Simulation summary

Q: What does r2SCAN+rVV10 give for a freestanding Hf0.5Zr0.5O2 membrane with (010) faces and 6 cation layers, derived from the polar oIII polymorph (Pca2_1) (c the polar axis, planes alternately Hf and Zr, 2×1 in-plane supercell, bare, 1 Hf replaced by Sr and 1 missing O per 53 Å² cell, dopants in the middle layers) (remark: not checked against measurements; includes a lasting rearrangement of the host; the k-mesh can miss a band edge)?
A: The ionization energy of the surface with the higher vacuum level is 8.06 eV, the surface ionization potential on the side where the vacuum level lies lower is 6.77 eV, the E_EA on the high-vacuum-level side of the film is 4.77 eV, the depth of the conduction band minimum below the lower of the two surface vacuum levels is 3.48 eV and the theoretical energy gap (counting any surface states) is 3.3 eV.

Task: estimate the r2SCAN+rVV10 result for a free-standing (110)-cut membrane of rutile-structured GeO2 (P42/mnm) comprising 4 cationic layers (double-sided adsorption, 2 NH3 per side per (2×1) cell of 36 Å²) (remark: not checked against measurements; sensitive to the arrangement of H; the k-mesh can miss a band edge).
Answer: mean ionization potential (IP) of the top and bottom surfaces 6.02 eV, E_vac − E_CBM averaged over both faces 2.93 eV and theoretical energy gap (counting any surface states) 3.1 eV

Q: What does one-shot HSE06 on r2SCAN+rVV10 orbitals and geometries give for a freestanding ZrO2 membrane with (100) faces and 6 cation layers, derived from the polar oIII polymorph (Pca2_1) (indium substituted for zirconium in the outermost cation layer, 2 In and 1 oxygen vacancy per 51 Å² (1×2) cell, bare surfaces, polar axis along c) (remark: not checked against measurements; the doped film is only metastable; the k-mesh can miss a band edge)?
A: The IE (dopant-side face) is 8.33 eV, the ionization energy at the surface far from the dopants is 8.34 eV, the χ (dopant-side surface) is 4.09 eV, the surface electron affinity on the side of the slab furthest from the dopant atoms is 4.10 eV and the theoretical energy gap (counting any surface states) is 4.2 eV.

Q: What does r2SCAN+rVV10 give for a freestanding Hf0.5Zr0.5O2 membrane with (101) faces and 8 cation layers, derived from the polar oIII polymorph (Pca2_1) (spontaneous polarization along c, Hf/Zr/Hf/Zr plane sequence, top and bottom surfaces each with 3 NH3 added per 37 Å²) (remark: the same calculation in HSE06 missed its lab check; it may have no barrier to the lower form; some molecules are loosely bound and turn easily; sensitive to the arrangement of H; only metastable; the k-mesh can miss a band edge)?
A: The ionisation energy from the bulk band edge (polarisation's positive face) is 4.38 eV and the bulk-referenced ionization potential of the negatively polarized surface is 5.47 eV.